First-principles data

Crystal, Symmetry, System, Theory, Remark, Result
"fluorinated α-Al2O3(1-102) (8.2 nm⁻² terminal F, 8.2 nm⁻² bridging F) with adsorbed SiH4", -, "adsorbed as the whole molecule, 0.82 per square nanometre", HSE06-D3//r²SCAN+rVV10, "not checked against measurements; the surface is metastable, as it has a lower form", binding energy to the surface (negative if bound) -0.24 eV
electron-impact cracking of AuCl2 gas to AuCl⁺ + Cl + 2e⁻, -, -, B2GP-PLYP-D3(BJ)//ωB97X-D3(BJ), not checked against measurements, thermodynamic threshold (T = 0 K) 12.84 eV
"OH-terminated wz-CoO(0001), 5.7 bridge-bonded OH per nm², a model for cobalt's native oxide", -, "reaction RuCp2 → C10H9Ru* + H* (by C-H scission, and then H2O leaves to the gas, taking the surface's OH with it; RuCp2 = bis(cyclopentadienyl)ruthenium), supercell area of 1.40 nm²", optB88-vdW//r²SCAN+rVV10, not checked against measurements; this method nearly closes the oxide's gap, "E(adsorbed products) − E(separated reactants) -0.62 eV; reaction energy from the separated reactants to the separated products 0.28 eV; byproduct desorption energy, E_des 0.90 eV"
tetragonal copper dialuminide, "I4/mcm, tetragonal", "free-standing 1.84 nm thick (110) film, atomic layers: 17, termination: Al on both faces, as-cut spacing to next Al layer: 1.35 Å, adsorbate: ordered O on top face, coverage: 4.9 atoms/nm²", r²SCAN, -, electronic density of states D(EF) per atom of the conducting material 0.318 states/(eV atom)
intralayer interstitial O in free-standing monolayer MoTe2 (2H phase), -, -, r²SCAN+rVV10, such values missed their lab check, (+/0) charge transition level above the VBM -0.19 eV; (+/0) charge transition level below the CBM 1.36 eV; (+1/0) charge transition level relative to the vacuum level -5.27 eV; (0/−) charge transition level above the VBM 1.35 eV; (0/−) charge transition level below the CBM -0.18 eV; (0/-1) charge transition level relative to the vacuum level -3.73 eV
clean (100) facet of TiN, -, "ordered monolayer of the alkyne C6H10 (R-C≡CH → RCC* + ½ H2, R = butyl), 2-molecule cell, 4.48 molecules/nm²", rev-vdW-DF2, this kind of calculation missed its lab check; such changes were mostly too negative, ΔΦ 0.85 eV
gaseous GeF, -, name: fluorogermylidyne radical, ωB97M-V//ωB97X-D3(BJ), -, Ge 4p character of the orbital vacated on vertical ionization 90 %; F 2p character of the orbital vacated on vertical ionization 6 %; √⟨r²⟩ of the orbital emptied upon vertical ionization 1.7 Å
zinc-blende aluminum arsenide, -, substitutional nickel impurity at the aluminum site, HSE06, this method missed its lab check on levels, "PL FWHM (300 K, electron capture, initial charge 0) 0.26 eV"
bare Cu2O(111), -, "ordered monolayer of the carboxylic acid C9H18O2 (R-COOH → RCOO* + H*, R = octyl, H* on a surface anion), 3.23 molecules per nm², 1 per cell", rev-vdW-DF2, "this kind of calculation missed its lab check; a non-stoichiometric surface may be more stable; protons moved, so the layer isn't quite the equation's product; includes a rearrangement of the surface", "monolayer height, measured from the uncoated surface's highest atom to the molecules' highest atom with H omitted 8.6 Å"
substitutional Br at a site 3.6 Å below the Cu(100) surface, -, -, r²SCAN+rVV10 on rescaled rev-vdW-DF2 geometries, the same calculation in rev-vdW-DF2 missed its lab check on pure metals, formation energy of substitutional Br on the Cu site relative to HBr(g) − 1/2 H2(g) and Cu(s) 2.59 eV; energy of segregation from the corresponding site 5.4 Å deep to this site (negative if favorable) 0.13 eV
bare (0001) face of ruthenium, -, "reaction [C4H6O]H* + RuO4 → [C4H6O]ORuO2(OH)* at a full inhibitor layer of butanal (bound by butanal → C4H7O* + ½ H2; 3.8 per nm²), 10 Pa gas pressure, 1.57 nm² cell", transition-state theory on optB88-vdW//r²SCAN+rVV10, "not checked against measurements; its electronic state is in doubt; the adsorbed precursor is ionized, so this holds only at about one per cell; with estimated vibrations", "Arrhenius parameter Ea for the rate constant from the adsorbed state at 250 °C 0.53 eV; common logarithm of the forward reaction rate coefficient (per second, from the adsorbed state) at 250 °C 6.3"
gas-phase ion-pair formation e⁻ + n-C3F7I → CF3CFCF2I⁺ (rearranged) + F⁻ + e⁻, -, parent molecule: heptafluoro-1-iodopropane, ωB97M-V//ωB97X-D3(BJ), not checked against measurements, thermodynamic threshold (T = 0 K) 9.90 eV
α-quartz SiO2, P3221, "Re on Si's site, in its lowest form at each charge", r²SCAN, the supercell may bias an open shell's anisotropy; not checked against measurements, "lowest eigenvalue of the elastic dipole tensor in charge state +1, with the Fermi level at the VBM (positive for lattice expansion) -0.9 eV; intermediate principal value of the elastic dipole tensor (positive = expansive) for charge state +1, Fermi level at the VBM 1.9 eV; maximum principal elastic dipole, charge +1, EF − E_VBM = 0 (positive for expansion) 3.7 eV"
splitting of CH2C(O)CHC(C)O* into co-products CC(O)CHCO* and CH2* on the (0001) face of cobalt, -, -, RPBE//rev-vdW-DF2, -, activation barrier relative to the adsorbed reactant 1.00 eV
YCoAl2, Cmcm, "r2SCAN structure, axes a < c < b", PBEsol + Boltzmann transport with a constant mean free path, the same calculation in r2SCAN missed its lab check, "nH(295 K) from the magnitude of the mean Hall coefficient 5.18 ×10²² cm⁻³; μ_Hall/ℓ (T = 295 K, MFP ℓ in nm) 0.922 cm²/Vs"
amorphous indium gallium oxide (In:Ga = 2:1 in atomic ratio) with interstitial hydrogen, -, site-averaged, DD-PBE0, a learned potential made the glass; not checked against measurements; in r2SCAN it would probably ionise first at some sites, "lowest barrier for a single H hop between metal atoms, charge state -1 0.80 eV"
amorphous In-Ga-Zn oxide (In:Ga:Zn = 5:1:3), -, "In atom (bonded to 5 O at 2.01 to 2.53 Å), defect-free, quenched sample 4", LAK on r²SCAN geometries, "such values missed their lab check, which had only other elements; a learned potential made the glass", ¹¹⁵In NMR quadrupolar coupling parameter C_Q 186 MHz
monoclinic gallium oxide, -, "nitrogen interstitial, charge state +2, total spin 1/2, approximate point group C1", DD-PBE0 on HSE06 geometries, -, net unpaired spin on all gallium atoms combined 0.03 electrons; net unpaired spin on all nitrogen atoms combined 0.64 electrons; net unpaired spin on all oxygen atoms combined 0.33 electrons
uncharged aqueous species [Hf(C2H4NO2)2(OH)2(H2O)], -, "pentagonal bipyramidal, singlet, ligand bound by 2 amine N and 2 carboxyl O; ligand, in any protonation state: glycinate", ωB97M-V/SMD//B3LYP-D4 with no outer waters, -, Wiberg bond index (WBI) of the Hf–water bond 0.33
cubic tungsten, "Im-3m, cubic", Co on W's site at the coherent twin boundary on (112), r²SCAN, -, "net atomic charge of Co from Bader analysis, site nearest the fault plane -0.15 e; shortest interatomic distance from Co at the site adjacent to the fault plane (closest site) 2.711 Å; Q_Bader(Co), far from the fault -0.10 e; Co nearest-neighbour distance far from the fault plane 2.736 Å; relaxation volume far from the fault -3.4 Å^3"
tetragonal (P42/nmc) HfO2 with Y on 6.25% of the cation sites and Nb on 6.25% of the cation sites, -, "clamped to the polar phase's (001) plane at 0% biaxial strain, in its own lowest orientation, one quasi-random Hf28Y2Nb2O64 cell", r²SCAN, "not checked against measurements; the tetragonal cell is distorted, and is tetragonal only on average", orientationally averaged ε∞ 4.73
gas-phase dissociative electron attachment e⁻ + HfCp2Br → HfCp2⁻ + Br, -, -, ωB97M-V//ωB97X-D3(BJ), not checked against measurements, thermodynamic threshold (T = 0 K) 4.71 eV
Co/Si-terminated CoSi(100) with one Si atom 3.0 Å below the surface replaced by N, -, N moves off-site on relaxation, rev-vdW-DF2, "this method missed its lab check on pure metals; the clean slab may be magnetic; run without spin, though it may be magnetic", "substitutional incorporation energy (N source: gaseous NH3 minus 3/2 H2, Si sink: crystalline Si) 3.91 eV"
breakdown of Co(CO)(NO) already adsorbed on Co/Si-terminated CoSi2(110) into Co(CO)* and NO*, -, -, optB88-vdW//rev-vdW-DF2, this method puts whole depositions too far uphill, ΔE of reaction with adsorbates at infinite separation -0.82 eV